{"formula": "ordered As2S1.5Se1.5", "case": "freestanding sheet, +2% in-plane biaxial strain", "xc": "PBE+D3", "remark": "doubtful", "electron affinity χ [eV]": 4.6}
{"formula": "Ge5Si4Zr", "sg": "R3m, #160", "xc": "LAK", "remark": "doubtful: it includes the strain energy of another functional's geometry", "formation energy [eV atom⁻¹]": 0.1}
{"formula": "CdHg2ZnTe4", "sg": "Pmm2", "case": "-2.4% uniaxial strain along [001]", "xc": "rev-vdW-DF2", "volume per atom [A^3/atom]": 35}
{"formula": "beta-Sn3N4", "sg": "P63/m", "case": "-1.5% uniaxial strain along [0001]", "xc": "PBE0@PBE", "theoretical energy gap [eV]": 2.0, "experiment": "unstrained Sn3N4 (γ, spinel, Fd-3m): band gap = 1.55 eV"}